Simulation summary

[PBEsol+DMFT] cubic Co1 Ge1 Mn2 (No. 216), strained +1.5% in shear between [110] and [001]: largest lasting moment of a d shell in the paramagnet = 3.320 μB, largest instantaneous moment of a d shell = 3.524 μB
[PBEsol+DMFT] cubic Co1 V1 (No. 221): largest lasting moment of a d shell in the paramagnet = 0.826 μB, largest instantaneous moment of a d shell = 1.985 μB, mass enhancement of the quasiparticles = 2.233
[PBEsol+DMFT] cubic NiSi2 (nickel disilicide) (No. 225): largest lasting moment of a d shell in the paramagnet = 0.016 μB, largest instantaneous moment of a d shell = 0.973 μB, mass enhancement of the quasiparticles = 1.062
[PBEsol+DMFT] WMo2Cr (P4/mmm): largest lasting moment of a d shell in the paramagnet = 0.185 μB, largest instantaneous moment of a d shell = 1.943 μB, mass enhancement of the quasiparticles = 1.151
[PBEsol+DMFT] rhombohedral As1 C1 Ti2 (No. 166): largest lasting moment of a d shell in the paramagnet = 0.114 μB, largest instantaneous moment of a d shell = 1.550 μB, mass enhancement of the quasiparticles = 1.112
[PBEsol+DMFT] Co2Sn3Pb (Fmm2): largest lasting moment of a d shell in the paramagnet = 0.218 μB, largest instantaneous moment of a d shell = 1.411 μB, mass enhancement of the quasiparticles = 1.408
[PBEsol+DMFT] trigonal ordered Hf0.2Ti0.8Se2 (No. 164): largest lasting moment of a d shell in the paramagnet = 0.072 μB, largest instantaneous moment of a d shell = 1.463 μB, mass enhancement of the quasiparticles = 1.090
[PBEsol+DMFT] trigonal C1 Mo1 N1 Ti1 (No. 157): largest lasting moment of a d shell in the paramagnet = 0.197 μB, largest instantaneous moment of a d shell = 1.752 μB, mass enhancement of the quasiparticles = 1.124
[PBEsol+DMFT] monoclinic Co1 Ir1 Ta10 (No. 12): largest lasting moment of a d shell in the paramagnet = 0.492 μB, largest instantaneous moment of a d shell = 1.560 μB, mass enhancement of the quasiparticles = 1.179
[PBEsol+DMFT] 2H-molybdenum ditelluride, (0001)-plane biaxial strain: -3%: largest lasting moment of a d shell in the paramagnet = 0.050 μB, largest instantaneous moment of a d shell = 1.772 μB
[PBEsol+DMFT] trigonal C1 Mo1 Se2 Ta1 (No. 156): largest lasting moment of a d shell in the paramagnet = 0.101 μB, largest instantaneous moment of a d shell = 1.754 μB, mass enhancement of the quasiparticles = 1.073
[PBEsol+DMFT] tetragonal C5 N1 V3 Zr3 (No. 123): largest lasting moment of a d shell in the paramagnet = 1.294 μB, largest instantaneous moment of a d shell = 2.038 μB, mass enhancement of the quasiparticles = 2.244